Task: estimate the PBE result for Ni2AuSn (space group Cmcm, orthorhombic) (remark: doubtful: it includes the strain energy of another functional's geometry).
Answer: formation energy 0.00 eV/atom

Task: estimate the vdW-DF-cx result for a substitutional Sn impurity at the Si site (Sn_Si) (site 1 of 3) in Ge4Si3C (space group R3m, rhombohedral) (on 1 of 12 sublattice sites) (remark: doubtful: it includes the strain energy of another functional's geometry).
Answer: substitution energy -0.83 eV

Task: estimate the PET-OMat-S+D3(BJ) (machine-learned potential) result for PbCdTe2 (space group R3m, rhombohedral).
Answer: lowest optical phonon at the zone centre (negative if imaginary) 19.22 cm⁻¹

Q: What does optB88-vdW give for a sheet of W2SSe3 (space group Pmc21) (1 layer)?
A: The hole mass (harmonic mean over directions) is 0.444 m_e.